[DD-r2SCAN] β-Si3N4 (P63/m), Os on Si's site, net spin 1 μB at charge -1 and 0 μB at charge -2, in a metastable form at charge -2 (remark: one charge is never the lowest (negative U); a lower electronic state was found; such barriers missed their lab check, and real ones can be far lower): activation barrier for capture of an electron at charge -1, Marcus model = 0.24 eV
[HSE06 hybrid DFT] diamond cubic silicon, Mn_{Si}, net magnetization 2 μB (q = +1), 3 μB (q = 0) (remark: may be a broken-symmetry spin state; such barriers missed their lab check, and real ones can be far lower): activation barrier for capture of an electron at charge +1, Marcus model = 1.38 eV, E_b (Marcus), hole capture, q = 0 = 0.06 eV
[HSE06 hybrid DFT] monoclinic HfO2 (P21/c), N on O's site, on the O site with 3 Hf neighbours at a mean 2.08 Å, net spin 1 μB at charge +6 and 0 μB at charge +5, in a metastable form at charge +5 (remark: it has rearranged away from the named sites; an unsure charge correction; other motions may carry the capture; from an extrapolated curve; such barriers missed their lab check, and real ones can be far lower): activation barrier for capture of an electron at charge +6, Marcus model = 1.78 eV
[DD-r2SCAN] beta-Ga2O3 (C2/m), Mn on Ga's site, on the Ga site with 6 O neighbours at a mean 2.00 Å, net spin 3 μB at charge +1 and 4 μB at charge 0 (remark: such barriers missed their lab check, and real ones can be far lower): activation barrier for capture of an electron at charge +1, Marcus model = 0.53 eV